{"compound": "OH-terminated amorphous SiO2 (4.1 OH nm⁻²)", "system": "reaction Mo(cht)(CO)3 → Mo(cht)(CO)2* + CO (Mo(cht)(CO)3 = tricarbonyl(cycloheptatriene)molybdenum) at a full inhibitor layer of bis(dimethylamino)dimethylsilane (bound by SiMe2(NMe2)2 + H* → SiC4H12N* + C2H7N; 2.1 per nm²), lateral cell area 1.45 nm², under 10 Pa of gas", "method": "transition-state theory on ωB97M-V//r2SCAN+rVV10", "remark": "not checked against measurements; an unconfirmed saddle; one patch of a glass that a learned potential made; other bonds change too; the slab has a lower form; with estimated vibrations", "log₁₀ of the net reaction rate per surface site (s⁻¹) at 150 °C, side reactions ignored": -16.8, "log₁₀ of the net reaction rate per surface site (s⁻¹) at 250 °C, side reactions ignored": -13.9, "log₁₀ of the net reaction rate per surface site (s⁻¹) at 350 °C, side reactions ignored": -11.8}
{"compound": "amorphous Si3N4 with 4.3 NH2 and 4.3 NH per nm²", "system": "reaction [C5H7O2]* + Hf(MeCp)2Me2 → Me* + [C5H7O2]Hf(MeCp)2Me (Hf(MeCp)2Me2 = dimethylbis(methylcyclopentadienyl)hafnium) at a full inhibitor layer of acetylacetone (enol) (bound by Hacac + NH2* → C5H7O2* + NH3; 3.4 per nm²), 1.16 nm² cell, gas at 10 Pa", "method": "transition-state theory on rev-vdW-DF2//r2SCAN+rVV10", "remark": "not checked against measurements; from a constrained structure, not a true saddle; its edge-sharing tetrahedra may be unusually reactive; one patch of a glass that a learned potential made; the final products' energy is unknown; the slab has a lower form; with estimated vibrations", "log₁₀ of the net reaction rate per surface site (s⁻¹) at 150 °C, side reactions ignored": -47.8, "log₁₀ of the net reaction rate per surface site (s⁻¹) at 250 °C, side reactions ignored": -39.3, "log₁₀ of the net reaction rate per surface site (s⁻¹) at 350 °C, side reactions ignored": -33.5}